crystal	case	functional	remark	result
reaction SiOC(CH3)(CHC(CH3)(O))* → acac* + Si* on Ru/Si-terminated CsCl-type RuSi(110)	acac: acetylacetonate	rev-vdW-DF2	not checked against measurements	ΔE of reaction with adsorbates at infinite separation 0.42 eV
decomposition step of surface-bound cyclic C(CH₃)N(CH₃)SiHN(CH₃) to cyclic C(CH₃)N(CH₃)SiN(CH₃) plus adsorbed H on Ir(111)	-	rev-vdW-DF2	not checked against measurements	ΔE of reaction with adsorbates at infinite separation 0.22 eV
the reaction Ru(MeCp)* + H* → Ru* + MeCpH* on Ru(0001)	MeCpH: 1-methylcyclopentadiene	RPBE//rev-vdW-DF2	this method puts whole depositions too far uphill	ΔE of reaction with adsorbates at infinite separation 1.32 eV
W(110) (clean surface)	reaction Si2Cl6 → SiCl3* + SiCl3*, 1.13 nm² cell	r²SCAN+rVV10	not checked against measurements	ΔE_rxn (separated reactants → adsorbed products) -4.35 eV